First-principles data

We ran HSE06 hybrid DFT on ClHOSr (space group P63mc, No. 186) (+1.5% (11-20) biaxial strain) and found that its electron effective mass is 0.41 electron masses.